{"formula": "theta-alumina", "sg": "C2/m, No. 12", "case": "H interstitial (H_i), charge +1, Cs symmetry, local vibrational mode: the highest of 2, mainly a stretch of O-H", "xc": "r²SCAN", "v = 0 → 1 transition wavenumber in this mode's one-dimensional anharmonic potential [cm⁻¹]": 3411, "anharmonic first-overtone frequency [cm⁻¹]": 6635, "anharmonic v = 0 → 1 transition wavenumber on deuteration (H → D) [cm⁻¹]": 2516, "ν(H)/ν(D) (anharmonic)": 1.356, "relative anharmonic shift from the harmonic wavenumber [%]": -5.0}
{"formula": "ferroelectric orthorhombic hafnium oxide", "case": "C–H defect pair (C_O–H_i), charge +3, at a 3-fold site of O, C1 symmetry, local vibrational mode: the highest of 5, mainly a stretch of C-H", "xc": "r²SCAN", "remark": "the neighbours' giving way would lower it by roughly 1%", "v = 0 → 1 transition wavenumber in this mode's one-dimensional anharmonic potential [cm⁻¹]": 2900, "anharmonic first-overtone frequency [cm⁻¹]": 5687, "anharmonic v = 0 → 1 transition wavenumber on deuteration (H → D) [cm⁻¹]": 2144, "ν(H)/ν(D) (anharmonic)": 1.353, "relative anharmonic shift from the harmonic wavenumber [%]": -3.9}